When UCr2 intermetallic [Fd-3m, #227] is calculated with optPBE-vdW, the volume per atom is 15 Å³ per atom.

We ran r2SCAN+D3(BJ) on Zr2Hf2Se7Te [Pm, #6] (-1.5% uniaxial strain parallel to [100]) and found that its volume per atom is 26 Å³ per atom.

When magnesium zirconium lead oxide (Mg2ZrPbO6) [R3, #146] (biaxially strained by +3% in the (0001) plane) is calculated with MACE-MPA-0+D3(BJ) (machine-learned potential), the volume per atom is 12 Å³ per atom.

We ran HSEsol on barium platinum cobalt antimonide (Ba2PtCoSb2) [P-6m2, #187] (remark: doubtful) and found that its volume per atom is 29 Å³ per atom.